DFT-HSE06 predicts that Al8SbP7 [F-43m] has a theoretical band gap with spin-orbit coupling of 1.35 eV.
r2SCANh gives Cd8Ga8BiP7S8 [P1] a theoretical band gap with spin-orbit coupling of 1.71 eV, a density of 4.82 g/cm³ and an energy above competing phases of 45 meV/atom.
r2SCANh gives Ag15CuCd8Si8S32 [P1] a theoretical band gap with spin-orbit coupling of 2.13 eV, a density of 4.51 g/cm³ and an energy above competing phases of 2 meV/atom.
r2SCANh gives Cu16Zn8HfSi7S32 [Cm] a theoretical band gap with spin-orbit coupling of 2.52 eV, a density of 4.19 g/cm³ and an energy above competing phases of 15 meV/atom.
DFT-HSE06 predicts that TlSr8Cu15O16 [C2/m] has a theoretical band gap with spin-orbit coupling of 2.21 eV, a density of 5.60 g/cm³ and an energy above competing phases of 37 meV/atom.
r2SCANh predicts that Ag16Zn8GeSi7Se32 [I-4] has a theoretical band gap with spin-orbit coupling of 1.86 eV, a density of 5.41 g/cm³ and an energy above competing phases of 0 meV/atom.
HSEsol gives Zn16Be16Te31S [Imm2] a theoretical band gap with spin-orbit coupling of 2.13 eV, a density of 5.48 g/cm³ and an energy above competing phases of 34 meV/atom.
DFT-HSE06 predicts that Sr15Sc32SnO64 [Fmm2] has a theoretical band gap with spin-orbit coupling of 3.06 eV.
r2SCANh predicts that Zn16Ti7GeO32 [C2/m] has a theoretical band gap with spin-orbit coupling of 2.90 eV, a density of 5.46 g/cm³ and an energy above competing phases of 32 meV/atom.
DFT-HSE06 predicts that LuAg16In7B8S32 [I-4] has a theoretical band gap with spin-orbit coupling of 2.20 eV, a density of 4.85 g/cm³ and an energy above competing phases of 45 meV/atom.
HSE06+D3 predicts that (NH4)8(TeBr5Cl)(TeBr6)3 [P4mm] has a theoretical band gap with spin-orbit coupling of 2.21 eV, a density of 3.56 g/cm³ and an energy above competing phases of -1 meV/atom.
DFT-HSE06 gives Ca7ZnZr12O32 [Cm] a theoretical band gap with spin-orbit coupling of 5.17 eV.
r2SCANh predicts that La24In7BO48 [Cm] has a theoretical band gap with spin-orbit coupling of 3.81 eV, a density of 6.30 g/cm³ and an energy above competing phases of 49 meV/atom.
HSE06+D3 predicts that Ga7AlAs8 [F-43m] has a theoretical band gap with spin-orbit coupling of 1.60 eV, a density of 5.24 g/cm³ and an energy above competing phases of 3 meV/atom.
DFT-HSE06 gives BiSc7In24S48 [R3] a theoretical band gap with spin-orbit coupling of 1.86 eV, a density of 4.53 g/cm³ and an energy above competing phases of 51 meV/atom.
r2SCANh predicts that In8TiSi7O28 [Cm] has a theoretical band gap with spin-orbit coupling of 4.54 eV, a density of 5.03 g/cm³ and an energy above competing phases of 11 meV/atom.
r2SCANh predicts that InGa15N16 [Im-3m] has a theoretical band gap with spin-orbit coupling of 1.72 eV, a density of 7.57 g/cm³ and an energy above competing phases of 480 meV/atom.
r2SCANh predicts that Sr16LuRh7Ta8O48 [I4/m] has a theoretical band gap with spin-orbit coupling of 2.58 eV, a density of 7.44 g/cm³ and an energy above competing phases of 6 meV/atom.
HSEsol gives Ba16Ti7SiSe32 [Cm] a theoretical band gap with spin-orbit coupling of 2.70 eV, a density of 4.99 g/cm³ and an energy above competing phases of -1 meV/atom.
DFT-HSE06 gives Pb15TiO17 [Pmm2] a theoretical band gap with spin-orbit coupling of 1.88 eV.
DFT-HSE06 gives Pb4Zr3TiO12 [I4mm] a theoretical band gap with spin-orbit coupling of 3.01 eV, a density of 7.87 g/cm³ and an energy above competing phases of 48 meV/atom.
HSEsol gives K16TlBi7Cl40 [Cm] a theoretical band gap with spin-orbit coupling of 2.93 eV, a density of 3.58 g/cm³ and an energy above competing phases of 5 meV/atom.
DFT-HSE06 predicts that Pr15TmI16O80 [C2] (remark: 4f levels left out) has a theoretical band gap with spin-orbit coupling of 3.16 eV.
DFT-HSE06 gives Cu3AuAl4Te8 [P1] a theoretical band gap with spin-orbit coupling of 1.80 eV.
DFT-HSE06 predicts that Hf7TiO16 [P-1] has a theoretical band gap with spin-orbit coupling of 4.66 eV, a density of 9.48 g/cm³ and an energy above competing phases of 20 meV/atom.
DFT-HSE06 predicts that Ba24HfSn7O40 [I-4m2] has a theoretical band gap with spin-orbit coupling of 3.02 eV, a density of 6.16 g/cm³ and an energy above competing phases of 110 meV/atom.
r2SCAN+U gives Sr8Cu7HgF32 [Immm] a theoretical band gap with spin-orbit coupling of 2.90 eV.
DFT-HSE06 gives Sr24Nb15VO64 [R3m] a theoretical band gap with spin-orbit coupling of 5.61 eV.
DFT-HSE06 gives catamarcaite Cu6GeWS8 a theoretical band gap with spin-orbit coupling of 2.04 eV.
r2SCANh predicts that Ba4HgSn11O16 [Pm] has a theoretical band gap with spin-orbit coupling of 1.77 eV, a density of 6.07 g/cm³ and an energy above competing phases of 137 meV/atom.
DFT-HSE06 gives Y3Cu4ScW8O32 [C2] a theoretical band gap with spin-orbit coupling of 2.32 eV, a density of 7.22 g/cm³ and an energy above competing phases of 53 meV/atom.
r2SCANh predicts that Mg16GeC7 [Fm-3m] has a theoretical band gap with spin-orbit coupling of 0.62 eV, a density of 2.66 g/cm³ and an energy above competing phases of 216 meV/atom.